Simulation summary

Within PBE, a (10$\bar{1}$0)-oriented surface of L11 PtCu (5.5 Å thin film) is found to have an average nearest-neighbor distance of 2.596 angstrom, a vertical distance between the film's topmost and bottommost nuclei of 4.584 angstrom and a minimum atomic pair distance r$_{min}$ of 2.559 angstrom. A (10$\bar{1}$0)-oriented surface of hexagonal Ta$_2$V$_3$Si (P6$_3$/mmc) (8.4 Å thin film) was studied in PBEsol, where its average nearest-neighbor distance equals 2.488 angstrom, its vertical distance between the film's topmost and bottommost nuclei equals 7.226 angstrom and its minimum atomic pair distance r$_{min}$ equals 1.992 angstrom. A (110)-oriented surface of NaCl-type calcium telluride (15.6 Å thin film) was studied in PBEsol, where its average nearest-neighbor distance equals 3.097 angstrom, its vertical distance between the film's topmost and bottommost nuclei equals 13.54 angstrom and its minimum atomic pair distance r$_{min}$ equals 3.022 angstrom. Within PBE, a (110)-oriented surface of orthorhombic IrWO$_5$ (Amm2) (4.1 Å thin film) is found to have an average nearest-neighbor distance of 1.822 angstrom, a vertical distance between the film's topmost and bottommost nuclei of 4.840 angstrom and a minimum atomic pair distance r$_{min}$ of 1.696 angstrom. Within PBE, a (010)-oriented surface of orthorhombic BeCd$_2$SSe$_2$ (Imm2) (6.1 Å thin film) is found to have an average nearest-neighbor distance of 2.363 angstrom, a vertical distance between the film's topmost and bottommost nuclei of 4.005 angstrom and a minimum atomic pair distance r$_{min}$ of 2.261 angstrom. Within PBEsol, the (010) surface of Ti2SiGe (P-6m2) (3.5 Å film) is found to have an average nearest-neighbor distance of 2.479 angstrom, a vertical distance between the film's topmost and bottommost nuclei of 2.025 angstrom and a minimum atomic pair distance r$_{min}$ of 2.468 angstrom. A (110)-oriented surface of tetragonal AgCuAl$_2$ (P4mm) (4.0 Å thin film) was studied in PBEsol, where its average nearest-neighbor distance equals 2.597 angstrom, its vertical distance between the film's topmost and bottommost nuclei equals 2.141 angstrom and its minimum atomic pair distance r$_{min}$ equals 2.477 angstrom. A sheet of TiS2 (P-3m1) (2 layers) was studied in PBE+D3(BJ), where its average nearest-neighbor distance equals 2.413 angstrom, its out-of-plane distance between the outermost atoms equals 8.455 angstrom and its mean interlayer d-spacing equals 5.583 angstrom. Within PBEsol, a (001)-oriented surface of rock-salt lanthanum antimonide (9.7 Å thin film) is found to have an average nearest-neighbor distance of 3.183 angstrom, a vertical distance between the film's topmost and bottommost nuclei of 6.491 angstrom and a minimum atomic pair distance r$_{min}$ of 3.138 angstrom. A (11$\bar{2}$0)-oriented surface of hexagonal FeCo$_3$ (P$\bar{6}$m2) (4.9 Å thin film) was studied in PBEsol (remark: doubtful: the cells may differ in a second way, such as a distortion that only some of them made, so their differences needn't come from the stated change), where its average nearest-neighbor distance equals 2.358 angstrom, its vertical distance between the film's topmost and bottommost nuclei equals 3.746 angstrom and its minimum atomic pair distance r$_{min}$ equals 2.340 angstrom. Within PBE, a (100)-oriented surface of tetragonal RhCuAl$_4$ (I422) (6.0 Å thin film) is found to have an average nearest-neighbor distance of 2.483 angstrom, a vertical distance between the film's topmost and bottommost nuclei of 4.855 angstrom and a minimum atomic pair distance r$_{min}$ of 2.460 angstrom. Within PBEsol, a (010)-oriented surface of orthorhombic TiSi (titanium monosilicide) (Cmmm) (8.2 Å thin film) is found to have an average nearest-neighbor distance of 2.617 angstrom, a vertical distance between the film's topmost and bottommost nuclei of 6.158 angstrom and a minimum atomic pair distance r$_{min}$ of 2.616 angstrom.